Calculated properties

the gas-phase ion-pair formation e⁻ + La(NMe2)3 → La(NMe2)2⁺ + NMe2⁻ + e⁻ by ωB97M-V//ωB97X-D3(BJ) (remark: not checked against measurements) → E<sub>th</sub> (thermochemical, 0 K) 7.53 eV
α-quartz SiO<sub>2</sub>(10-10) with 7.6 vicinal silanols per nm², etch step (*O)3SiF + HCl(g) → (*O)2SiClF + *OH (HCl breaking the Si-O back bond), A<sub>cell</sub> = 1.31 nm² by HSE06-D3(BJ)//r2SCAN+rVV10 → calculated electronic band gap of the thin slab prior to the step, with surface states included 7.42 eV, slab HOMO energy vs. vacuum before the reaction step -9.28 eV, slab conduction band minimum (CBM) including surface states, relative to vacuum, before reaction -1.86 eV, calculated band gap of the thin slab at the transition state, including surface states 6.60 eV, calculated thin-slab energy gap with the products still on the surface, taking surface states into account 7.26 eV
wurtzite gallium mononitride (P6<sub>3</sub>mc, No. 186), P dopant on a N site paired with an As dopant on a N site, charge 0, C1 symmetry, local vibrational mode: the 2nd highest of 3, in a phonon gap by r2SCAN → fraction of the mode's kinetic energy localized on the defect's P atom 0.74, fraction of the mode's kinetic energy on a Ga atom 2.21 Å from the defect's P atom 0.10, fraction of the mode's kinetic energy on a Ga atom 2.20 Å from the defect's P atom 0.10, angle of the mode eigenvector to the crystallographic c axis at the defect's phosphorus atom 33 deg
antipolar Pbca phase of Hf<sub>0.5</sub>Zr<sub>0.5</sub>O<sub>2</sub> with Sr substituted on 3.12% of the cation sites and 1.56% of the O sites vacant for charge compensation, in-plane lattice fixed to the polar phase's (001) plane at -3% biaxial strain, most stable orientation of this phase, one Zr<sub>16</sub>Hf<sub>15</sub>SrO<sub>63</sub> special quasirandom structure by r2SCAN+rVV10 → effective coordination of O atoms 3.4, mean bond length around O 2.130 angstrom
hydroxylated α-Al2O3(0001), with 15.3 bridging OH per nm², N atom (in C8H17Cu2N2; bonded to 2 C and Cu; one of 2 alike) of the adsorbed product of the step O-H* + [Cu(iPr-amd)]2 → O-Cu2(iPr-amd)* + HiPr-amd (iPr-amd = N,N'-diisopropylacetamidinato), coverage 0.73 per nm² by HSE06 ΔSCF on r2SCAN+rVV10 geometries (remark: not checked against measurements; the product may have lower forms) → core-level N 1s binding-energy shift (relative to N bonded to 2 C and Cu in gaseous [Cu(iPr-amd)]2) -0.50 eV
AlSb (aluminium antimonide) (F-43m, No. 216), Ti dopant on an Al site, defect charge -1, spin moment 2 μ<sub>B</sub>, concentration 1·10²⁰ cm⁻³, RTA solution at T = 300 K, neglecting scattering by free electrons and holes by PBEsol (partly with r2SCAN force constants) + T-matrix and Boltzmann transport (remark: the same calculation in r2SCAN missed its lab check on dopants that give free carriers; the defect's scattering is probably a little low; leaves out scattering by the defect's spin or reorientation) → ν at 50% cumulative κ<sub>L</sub> 1.1 THz, phonon mean free path at 50% cumulative thermal conductivity 370 nm
ferroelectric lithium metatantalate, Pd dopant on a Ta site, each chemical potential set to the energy per atom of the pure element by HSE06 (remark: a hybrid suits this metal reservoir poorly; not checked against measurements) → defect formation energy E^f for a mid-gap Fermi level 10.24 eV, q minimizing the formation energy E<sub>f</sub>(q) at E<sub>F</sub> = E<sub>g</sub>/2 above the VBM -1 e, defect formation energy of the +2 charge state for E<sub>F</sub> at the valence band edge 9.51 eV, defect formation energy of the +1 charge state for E<sub>F</sub> at the valence band edge 10.53 eV, defect formation energy of the 0 charge state for E<sub>F</sub> at the valence band edge 11.72 eV, defect formation energy of the -1 charge state for E<sub>F</sub> at the valence band edge 12.96 eV
Cu(100) (clean surface), C atom (bonded to 3 F and C; one of 2 alike) of intact adsorbed hexafluoroacetylacetone (enol), areal coverage of 0.99 per square nanometer by r2SCAN+rVV10 → C-F bond distance 1.35 angstrom, C-C bond distance 1.51 angstrom, vertical position with respect to the top non-H surface atom prior to adsorption 2.9 angstrom
Ti substituting for Ni at the (111) twin boundary in MnP-type NiSi, 2.63 solute atoms per nm² by r2SCAN + Landauer transport (remark: this method missed its lab check on pure metals' clean boundaries; may not be converged) → excess specific resistance relative to the clean boundary 0.79 fΩ m², resistance-area product 2.35 fΩ m², 1 − T̄ (T̄ = mean electron transmission probability) 58.9 %, areal Landauer conductance 0.2513 ×10¹⁵ S/m²
amorphous HfO<sub>2</sub> bearing 6.7 fluorine atoms per square nanometer, surface Hf atom (bonded to 3 O and 3 F, and to O of the adsorbate; 2.7 Å below the adsorbate-free surface's top heavy atom) beside intact adsorbed CO2, areal coverage of 0.84 per square nanometer by r2SCAN on r2SCAN+rVV10 geometries (remark: one small patch, and a learned potential made the glass; the surface is metastable, as it has a lower form; a bond of the surface opens) → ground-state partial charge on Hf from Bader analysis 2.69 e, Bader charge on Hf in the core-hole state, including the charge of the hole 2.87 e
Sn_3 on W(110)-(2×1)-O (0.5 ML, threefold hollow sites), prior to any reaction with the substrate by PBEsol (remark: the same calculation in r2SCAN+rVV10 missed its lab check) → ΔE(upright or heaped − flat-lying) 0.83 eV
ordered Mg<sub>0.75</sub>Cd<sub>0.25</sub>Te (P-43m, No. 215), Ta dopant on a Mg site, ordered alloy by HSE06 (remark: a charge may not be stable) → q<sub>max</sub> (stable charge states) 3 e, lowest charge state that is stable -1 e
MoF₆* + SiI₃* → MoF₅* + SiFI₃* on Mo/Si-terminated t-MoSi₂(110) by optB88-vdW//rev-vdW-DF2 (remark: the same calculation in rev-vdW-DF2 missed its lab check; the path may rise further; only an estimate, as no saddle converged) → ΔE‡ from the separately adsorbed reactants 0.43 eV
1T-HfS2 (P-3m1), interstitial Au by HSE06 (remark: a lower state may be missing; a charge may not be stable; this method missed its lab check on levels) → ZPL position for electron capture by a center of charge +2 1.41 eV, reorganization energy for electron capture by the q = +2 defect 0.41 eV, ⟨ħω⟩ (e⁻ capture, initial q = +2) 31 meV, classical nonradiative multiphonon (NMP) barrier for electron capture in charge state +2 0.62 eV, free-to-bound emission peak (radiative electron capture, initial q = +2) 1.00 eV, photoluminescence linewidth at 300 K for recombination of a conduction-band electron with the defect in charge state +2 0.36 eV
amorphous InZnO_x (In/Zn = 1/2), metal atom (of those within 4 Å) whose 1s level changes most at an O vacancy (charge +2) by LAK on r2SCAN geometries (remark: such values missed their lab check, which had only other elements; a learned potential made the glass; some sites aren't minima in HSE06; some sites include a lasting rearrangement of the glass) → mean abs(C_Q) of ¹¹⁵In over 9 sites where the atom is In 244 MHz, min. absolute ¹¹⁵In QCC (C_Q, 9 In sites) 145 MHz, maximum magnitude of the ¹¹⁵In quadrupolar coupling constant C_Q over 9 In sites 346 MHz, 1σ dispersion in the magnitude of C_Q (e²qQ/h) for ¹¹⁵In over 9 indium sites 67 MHz
4H-SiC (P63mc), Cl on C's site next to vanadium (V, which isn't a vacancy) on Si's site, 4H polytype, charge +2, spin 1, on the quasi-cubic site of C and the quasi-cubic site of Si, about C3v symmetry, nucleus: Si with 4 C at 1.85 to 1.93 Å, 2.68 Å from the atom with the most spin, mean of 3 alike by r2SCAN on HSE06 geometries → N↑ − N↓ in the atom's Voronoi cell 0.019 electrons
a-In–Ga–Zn–O with cation ratio In:Ga:Zn = 3:1:1, Ga atom (bonded to 5 O; 3.05 Å from the defect) at interstitial H (charge -1; as a hydroxyl; nearest metals Zn at 2.3 Å, In at 2.5 Å, Zn at 2.5 Å, In at 2.7 Å and In at 3.0 Å) by HSE06 on r2SCAN geometries (remark: such values missed their lab check; a learned potential made the glass; metals trap two of the electrons, and in HSE06 such forms are almost never as stable as charge +1) → quadrupole interaction constant C_Q of the ⁷¹Ga nucleus -29.9 MHz
surface reaction AlH<sub>2</sub>Br* → AlH<sub>2</sub>* + Br* on aluminum-terminated D023-ZrAl<sub>3</sub>(110) by r2SCAN+rVV10//rev-vdW-DF2 (remark: the same calculation in rev-vdW-DF2 missed its lab check) → activation energy from the adsorbed reactant 0.29 eV, transition-state energy relative to the gas-phase reactant -2.16 eV
a-HfO<sub>2</sub> between two TaN(001) contacts (4.8 extra O/nm²), N atom (bonded to 5 Ta at 2.08 to 2.22 Å; 2.1 Å from the defect's centre; 1.5 Å into the electrode from the electrode's outer plane) at interstitial H (3.2 Å into the electrode from the electrode's outer plane) in a stack by LAK ΔSCF on r2SCAN geometries (remark: atoms' shifts narrowly missed their lab check; one small model of the interface; the stack has a lower, rebuilt form) → change in the same atom's N 1s binding energy on introducing the defect -0.89 eV
AlN(10-10) with one NH<sub>2</sub> on each top Al and one H on each top N, after 2.2 NH<sub>2</sub> per nm² are replaced by Br, reaction NH2(surface) + HBr(g) → Br(surface) + NH3(g), 0.93 nm² slab cell by (RPA+rSE)@PBEsol//r2SCAN+rVV10 (remark: not checked against measurements) → cumulative average reaction energy up to this coverage, starting from zero -0.92 eV
monoclinic HfO<sub>2</sub>(010) sandwiched between Mo(110) electrodes with 5.6 additional O atoms/nm², Hf atom (bonded to 6 O at 2.03 to 2.29 Å; 2.2 Å from the defect's centre; 3.2 Å into the monoclinic HfO2(010) from the electrode's outer plane) at an O vacancy (4.3 Å into the monoclinic HfO2(010) from the electrode's outer plane) in a stack by r2SCAN (remark: one small model of the interface; a lower structure may be missing) → Bader partial charge q of hafnium (ground state) 2.15 e, screening charge (electrons gained) on the core-hole atom in bands within roughly 1 eV of E<sub>F</sub> 0.16
gaseous RuOCl2, name: dichlorooxoruthenium by binary-encounter-Bethe (BEB) theory on G0W0 levels//ωB97X-D3(BJ) (remark: not checked against measurements; a ground state's spin is unsure) → 12 eV total electron ionisation (EI) cross-section 0.354 Å², 15 eV total electron ionisation (EI) cross-section 1.91 Å², 20 eV total electron ionisation (EI) cross-section 4.93 Å², 30 eV total electron ionisation (EI) cross-section 9.03 Å², 50 eV total electron ionisation (EI) cross-section 12.4 Å², 70 eV total electron ionisation (EI) cross-section 13.2 Å²
solid Cr(C6H9)(C5H5)(CO)2 (C6H9 has SMILES C1=CCCC[CH-]1), molecular crystal in the P21/c structure, primitive cell of 4 formula units by rev-vdW-DF2 (remark: this method missed its lab check on differences between like compounds) → zero-point energy change on sublimation -3.3 kJ mol⁻¹
metal-insulator-metal stack (monoclinic HfO<sub>2</sub>(001), Ti<sub>3</sub>AlC(001) electrodes), Ti atom (bonded to 1 C at 2.08 Å, 4 Al at 2.77 to 2.92 Å and 4 Ti at 2.88 to 2.98 Å; 3.3 Å from the defect's centre; 4.1 Å into the electrode from the electrode's outer plane) at Cl on C's site (0.8 Å into the electrode from the electrode's outer plane) in a stack by r2SCAN ΔSCF (remark: atoms' shifts narrowly missed their lab check; one small model of the interface; includes a wider rearrangement of the stack; the stack's own moments are left out) → Fermi-level-referenced Ti 2p3/2 binding energy (calibrated with one measured line) 454.06 eV, Ti 2p core-level shift relative to the mean binding energy inside the defect-free electrode -0.12 eV